Calculated properties

sX-LDA gives Br2H2O2PbSr (010) [Cm, monoclinic] (thickness t = 4.0 Å) an electron affinity (EA) of 2.52 eV.
r2SCAN meta-GGA gives AgI4Li2Na (100) [I-42m, tetragonal] (thickness t = 16.5 Å) an electron affinity (EA) of 3.12 eV.
HSE06@PBE gives Pb4S2SeTe (100) [C2/m, monoclinic] (thickness t = 21.1 Å) an electron affinity (EA) of 4.32 eV.
DFT (PBEsol) predicts that Hg2InSe (110) [C2/m, monoclinic] (thickness t = 3.9 Å) has an electron affinity (EA) of 3.93 eV.
r²SCAN+D3(BJ) predicts that BaGaGeH (11-20) [P3m1, trigonal] (thickness t = 6.5 Å) has an electron affinity (EA) of 3.57 eV.
r²SCAN+D3(BJ) predicts that a 2D sheet of S2Sb6Se2Te5 [C2/m, monoclinic] (number of layers: 1) has an electron affinity (EA) of 4.35 eV.
DFT-LDA gives the (001) surface of ScAgTe2 [P-421m] (4.6 Å film) an electron affinity (EA) of 4.28 eV.
r2SCAN meta-GGA predicts that FrNa2S4Sb (100) [I-42m, tetragonal] (thickness t = 11.0 Å) has an electron affinity (EA) of 3.37 eV.
HISS+SOC gives a 2D sheet of BiFS [Pnma, orthorhombic] (3L) an electron affinity (EA) of 4.44 eV.
r2SCAN meta-GGA gives AgBaBiSe3 (010) [P2_1/m, monoclinic] (thickness t = 6.4 Å) an electron affinity (EA) of 3.49 eV.
MS1 gives Ag2Cl3Na (100) [I4/mmm, tetragonal] (thickness t = 9.7 Å) an electron affinity (EA) of 3.48 eV.
r²SCAN+D3(BJ) predicts that Cd4MgS3Se2 (11-20) [R3m, rhombohedral] (thickness t = 4.2 Å) has an electron affinity (EA) of 3.58 eV.
HISS predicts that a bromine substitutional on chlorine (Br_Cl) in a sheet of scandium oxide chloride (ScOCl) (1 out of 8) has an electron affinity (EA) of 3.03 eV.
r²SCAN+D3(BJ)-ATM predicts that a (11-20) slab of potassium hexafluoroarsenate(V) (KAsF6) [R-3m, rhombohedral] (thickness t = 3.7 Å) has an electron affinity (EA) of 2.89 eV.
HSE06 hybrid DFT gives AlCl6Fr2Na (110) [Fm-3m, cubic] (thickness t = 7.3 Å) an electron affinity (EA) of 2.27 eV.
HISS predicts that a 2D sheet of PS3Zn [P-1, triclinic] (number of layers: 1) has an electron affinity (EA) of 2.72 eV.
HISS gives the (110) surface of Pb3SnSe3Te [P4mm] (15.7 Å film) an electron affinity (EA) of 3.79 eV.
TASK gives AsBr6KLi2 (11-20) [R-3, rhombohedral] (thickness t = 13.4 Å) an electron affinity (EA) of 3.62 eV.
MS0 predicts that Ca2MgS3 (10-10) [P-3m1, trigonal] (thickness t = 10.1 Å) has an electron affinity (EA) of 2.90 eV.
DFT-LDA predicts that the (110) surface of SrAuAs [I41md] (6.2 Å film) has an electron affinity (EA) of 3.42 eV.
r2SCAN meta-GGA predicts that GeSe3Sr (001) [C2/m, monoclinic] (thickness t = 18.8 Å) has an electron affinity (EA) of 3.45 eV.
HSE06 hybrid DFT predicts that Al2O6PbZr (10-10) [P-3m1, trigonal] (thickness t = 9.0 Å) has an electron affinity (EA) of 2.19 eV.
r²SCAN+rVV10+SOC gives the (110) surface of CsAuC2 [P4/mmm] (13.4 Å film) an electron affinity (EA) of 2.76 eV.
MS0 gives BGaNP (11-20) [P3m1, trigonal] (thickness t = 4.8 Å) an electron affinity (EA) of 4.03 eV.
DFT (PBEsol) predicts that anticotunnite dilithium oxide (010) (thickness t = 6.2 Å) has an electron affinity (EA) of 1.24 eV.
DFT (PBEsol) predicts that a 2D sheet of Mo3S5Te (remark: doubtful) has an electron affinity (EA) of 3.65 eV.
revTPSS gives a (010) slab of lithium aluminum diselenide (LiAlSe2) [Pna2_1, orthorhombic] (thickness t = 8.3 Å) an electron affinity (EA) of 3.07 eV.
r2SCAN meta-GGA predicts that AsGa2InSb2 (100) [Imm2, orthorhombic] (thickness t = 8.6 Å) has an electron affinity (EA) of 3.86 eV.
HSE06 hybrid DFT predicts that the (010) surface of AgCdAlTe3 [Cm] (11.1 Å film) has an electron affinity (EA) of 3.42 eV.
HSE06 hybrid DFT gives KNa2P (100) [Pmmn, orthorhombic] (thickness t = 19.6 Å) an electron affinity (EA) of 2.80 eV.
HSEsol predicts that a 2D sheet of HfS3Se3Sn2 [R3, rhombohedral] (3L) (remark: doubtful) has an electron affinity (EA) of 5.50 eV.
HSE06 hybrid DFT gives a (100) slab of copper cadmium germanium sulfide (Cu2CdGeS4) [I-42m, tetragonal] (thickness t = 5.5 Å) an electron affinity (EA) of 4.47 eV.